## underdense amorphous InGaZnO<sub>4</sub> of density 5.24 g/cm³, O atom (bonded to 2 In and 1 Ga; to 2 In and 2 Ga without the defect; 3.84 Å from the defect) at interstitial H (charge -1; as H on metal; nearest metals Zn at 1.6 Å, Zn at 1.7 Å, Ga at 3.0 Å, In at 3.1 Å and Zn at 3.1 Å)
HSE06 on r2SCAN geometries results
remark: such values missed their lab check; a learned potential made the glass; usually not the lowest form at this charge; includes a lasting rearrangement of the glass
C_Q(¹⁷O): -2.72 MHz